Relaxed structures from a DFT study of the gas-phase protolysis Pt(MeCp)(CH3)(OH)2 + H2O → Pt(MeCp)(OH)3 + CH4

They can include metastable forms and fragments. Learned potentials proposed many of the starting structures.

A free molecule (6 C, 10 H, 3 O and 1 Pt atoms, singlet), relaxed in ωB97X-D3(BJ):
20
pbc="F F F"
Pt 0.721 -0.466 -0.091
C -1.55 1.762 -0.773
H -0.693 1.972 -1.435
H -1.827 2.685 -0.244
H -2.396 1.437 -1.394
C -1.161 0.693 0.2
C -1.456 -0.7 0.088
H -2.075 -1.16 -0.681
C -0.808 -1.389 1.185
H -0.825 -2.463 1.364
C -0.101 -0.425 1.948
H 0.535 -0.631 2.808
C -0.283 0.865 1.327
H 0.135 1.809 1.67
O 1.237 -2.021 -1.204
H 2.15 -2.166 -0.913
O 2.638 -0.439 0.388
H 2.995 0.181 -0.266
O 1.297 0.579 -1.665
H 1.469 -0.124 -2.312

The reactants' complex (7 C, 14 H, 3 O and 1 Pt atoms, singlet), relaxed in ωB97X-D3(BJ):
25
pbc="F F F"
Pt 0.193 -0.548 -0.211
C 0.571 -2.554 -0.313
H 1.036 -2.867 0.632
H 1.281 -2.731 -1.13
H -0.362 -3.113 -0.485
C -1.86 1.891 -1.231
H -1.395 2.887 -1.219
H -1.543 1.37 -2.149
H -2.955 2.009 -1.253
C -1.436 1.091 -0.04
C -1.903 -0.257 0.263
H -2.719 -0.772 -0.244
C -1.216 -0.705 1.442
H -1.361 -1.662 1.944
C -0.241 0.277 1.776
H 0.487 0.239 2.585
C -0.421 1.406 0.877
H 0.204 2.298 0.881
O 0.333 -0.476 -2.198
H 0.196 -1.359 -2.558
O 2.187 -0.357 -0.298
H 2.318 -0.214 -1.248
O 2.565 1.567 1.569
H 2.543 0.888 0.848
H 3.501 1.69 1.759
